Calculated properties

Task: estimate the r2SCAN result for AlGeTe [R-3m] (temperature: 300, carriers: holes, doping: 19).
Answer: electronic dielectric constant supplied to AMSET 8.9